Crystal & Symmetry & lab value & Functional & Heat of formation [eV per atom] \\
\hline
CsLiCdTe$_{2}$ & I$\bar{4}$m2 & - & r²SCAN+rVV10 & -1.1 \\
Tl$_{2}$Ti$_{2}$O$_{5}$ & C2/m & - & HSE06 & -2.3 \\
Lu$_{5}$In$_{3}$ & P6$_{3}$/mcm & - & r²SCAN & -0.4 \\
ZnBe2Se3 & Cc & - & HSE06 & -0.9 \\
Cd$_{3}$InO$_{4}$ & I$\bar{4}$2m & - & r²SCAN & -1.3 \\
grossite (CaAl$_{4}$O$_{7}$) & - & formation enthalpy = -4023.8 kJ/mol (298 K) & r²SCAN & -3.3 \\
Ba3In & P63/m & - & revTPSS & -0.3 \\
Fe$_{4}$AlGe & P3m1 & - & r²SCAN & 0.0 \\